{"formula": "Zr", "sg": "P6_3/mmc, no. 194", "case": "slip by 1/3[2-1-10] on (0001)", "xc": "r2SCAN", "remark": "not checked against measurements; the true top may lie between two points", "unstable stacking fault energy γ_usf with in-plane relaxation also allowed [mJ/m²]": 356, "fractional slip displacement at the energy maximum, with lateral as well as normal relaxation": 0.67}
{"formula": "Chevrel phase InMo6S8", "case": "at the r2SCAN equilibrium geometry", "xc": "r2SCAN + Boltzmann transport with a constant mean free path", "remark": "not checked against measurements", "transverse ordinary magnetoresistance Δρ/ρ_0 (three-axis mean, B × mean free path = 100 T·nm) [%]": 1.3, "transverse ordinary magnetoresistance Δρ/ρ_0 (three-axis mean, B × mean free path = 1000 T·nm) [%]": 44, "orbital LMR at B × MFP = 100 T nm (mean of three axes) [%]": 0.79, "orbital LMR at B × MFP = 1000 T nm (mean of three axes) [%]": 17}
{"formula": "NbSi2 (niobium silicide)", "sg": "P6_222, no. 180", "case": "randomly placed Nb atoms on Si sites, 9% of Si sites, equivalent to 5.8 per 100 total lattice sites, no thermal vibrations, isotropic average", "xc": "PBEsol + Kubo-Greenwood", "remark": "not checked against measurements", "electrical resistivity in the T → 0 limit [μΩ cm]": 181, "specific residual resistivity of the defects ρ_0/c [μΩ cm per % of sites]": 31}
{"formula": "Cr on Pt's site in free-standing monolayer 1T-PtSe2", "xc": "rev-vdW-DF2", "remark": "not checked against measurements", "formation energy when neutral (from bcc Cr and fcc Pt) [eV]": 0.33}